DFT results

We ran r2SCAN on InP:Hg (F-43m, [Hg] = 1.2×10²¹ cm⁻³, 6.25% of the In sublattice) (ordered neutral dopants, r2SCAN+rVV10 lattice parameters of the pristine host, spin-orbit coupling neglected) (remark: the same calculation in HSE06 missed its lab check) and found that its computed change in the band gap on doping (between the host-like band edges) is -0.126 eV.
We ran HSE06 on r²SCAN geometries on Ge-doped InN (P63mc, 6.25% of In sites substituted, 2.0×10²¹ cm⁻³) (neutral dopants in a periodic supercell, undoped r2SCAN lattice parameters, without SOC) (remark: this method missed its lab check) and found that its computed change in the band gap on doping (between the host-like band edges) is -0.294 eV.
We ran LAK on r²SCAN geometries on GaSb (space group F-43m) doped with 5.5×10²⁰ cm⁻³ Se occupying 3.12% of the Sb sublattice (ordered neutral dopants, r2SCAN+rVV10 lattice parameters of the pristine host, spin-orbit coupling neglected) (remark: the same calculation in HSE06 missed its lab check) and found that its computed change in the band gap on doping (between the host-like band edges) is -0.072 eV.
When rutile GeO2 (P42/mnm) with Ce on 6.25% of the Ge sites (2.2×10²¹ cm⁻³) (periodic array of neutral dopants, at the undoped r2SCAN lattice, site symmetry mmm, no spin-orbit coupling) is calculated with TASK on r²SCAN geometries (remark: the same calculation in HSE06 missed its lab check; another form is close in energy, and other methods may prefer it; other states lie between the host-like edges), the computed change in the band gap on doping (between the host-like band edges) is 0.358 eV.
When GaP (space group F-43m) doped with 3.9×10²⁰ cm⁻³ C occupying 1.56% of the Ga sublattice (neutral dopants in a periodic supercell, undoped r2SCAN lattice parameters, without SOC) is calculated with r2SCAN (remark: not checked against measurements), the computed change in the band gap on doping (between the host-like band edges) is -0.035 eV.
When InN:O (P6_3mc, N_O = 8.9×10²⁰ cm⁻³, substitutional on 2.78% of the N sublattice) (neutral dopants in a periodic supercell, undoped r2SCAN lattice parameters, without SOC) is calculated with HSE06 on r²SCAN geometries (remark: this method missed its lab check), the computed change in the band gap on doping (between the host-like band edges) is -0.129 eV.
We ran LAK on r²SCAN geometries on InP (F-43m) with Mn on 3.12% of the In sites (6.1×10²⁰ cm⁻³) (periodic array of neutral dopants, at the undoped r2SCAN+rVV10 lattice, site symmetry -43m, no spin-orbit coupling) (remark: the same calculation in HSE06 missed its lab check) and found that its computed change in the band gap on doping (between the host-like band edges) is -0.034 eV.
When InP (space group F-43m) doped with 6.1×10²⁰ cm⁻³ Tl occupying 3.12% of the In sublattice (ordered neutral dopants, r2SCAN+rVV10 lattice parameters of the pristine host, spin-orbit coupling neglected) is calculated with LAK on r²SCAN geometries (remark: the same calculation in HSE06 missed its lab check), the computed change in the band gap on doping (between the host-like band edges) is -0.084 eV.
When Zn<sub>2</sub>SnO<sub>4</sub> (P<sub>4122</sub>), with 25% of Sn replaced by Si (3.1 × 10^21 cm^-3) (neutral dopants in a periodic supercell, undoped r2SCAN lattice parameters, without SOC) is calculated with TASK on r²SCAN geometries (remark: the same calculation in HSE06 missed its lab check; other states lie between the host-like edges), the computed change in the band gap on doping (between the host-like band edges) is 0.051 eV.
We ran LAK on r²SCAN geometries on AlP (space group F-43m) doped with 3.8×10²⁰ cm⁻³ Zn occupying 1.56% of the Al sublattice (neutral dopants in a periodic supercell, undoped r2SCAN lattice parameters, without SOC) (remark: the same calculation in HSE06 missed its lab check) and found that its computed change in the band gap on doping (between the host-like band edges) is -0.070 eV.
We ran LAK on r²SCAN+rVV10 geometries on 2H-WSe2 (P63/mmc) with O on 1% of the Se sites (3.2×10²⁰ cm⁻³) (bulk layered crystal, periodic array of neutral dopants, at the undoped r2SCAN+rVV10 lattice, no spin-orbit coupling) (remark: the same calculation in HSE06 missed its lab check) and found that its computed change in the band gap on doping (between the host-like band edges) is -0.003 eV.
When InAs:Hg (F-43m, [Hg] = 1.1×10²¹ cm⁻³, 6.25% of the In sublattice) (ordered neutral dopants, r2SCAN+rVV10 lattice parameters of the pristine host, spin-orbit coupling neglected) is calculated with r2SCAN (remark: the same calculation in HSE06 missed its lab check), the computed change in the band gap on doping (between the host-like band edges) is -0.105 eV.
When AlP (space group F-43m) doped with 3.8×10²⁰ cm⁻³ C occupying 1.56% of the Al sublattice (neutral dopants in a periodic supercell, undoped r2SCAN lattice parameters, without SOC) is calculated with r2SCAN (remark: not checked against measurements), the computed change in the band gap on doping (between the host-like band edges) is -0.018 eV.
When Si3Ge (P-4m2) with O on 6.25% of the Ge sites (7.5×10²⁰ cm⁻³) (ordered alloy, periodic array of neutral dopants, at the undoped r2SCAN lattice, site symmetry mm2, no spin-orbit coupling) is calculated with LAK on r²SCAN geometries (remark: not checked against measurements; other states lie between the host-like edges), the computed change in the band gap on doping (between the host-like band edges) is 0.371 eV.
When cubic SrTiO3 (Pm-3m) with H on 1.23% of the O sites (6.2×10²⁰ cm⁻³) (periodic array of neutral dopants, at the undoped r2SCAN lattice, no spin-orbit coupling) is calculated with LAK on r²SCAN geometries (remark: the same calculation in HSE06 missed its lab check), the computed change in the band gap on doping (between the host-like band edges) is 0.093 eV.